crystal; symmetry; case; theory; mean transverse strain [%]
HgGa4Sb4Te; R3m; -2% uniaxial strain along [11-20]; r²SCAN; 0.471